With r2SCAN molecular dynamics, we obtain for the recoil ejection of Cl from the surface of Si(111) with an on-top H monolayer (one per top Si) plus an additional 1.7 HCl per nm² (Cl atom 0.26 Å below the topmost atom, with 1 Cl-Si bond to the surface, recoil along the outward surface normal, 1.15 nm² cell, 0 K) (remark: this method missed its lab check on differences between elements' cohesive energies) a threshold recoil energy of 4.79 eV and a ratio of the threshold recoil energy to the frozen-atom removal energy of 1.15.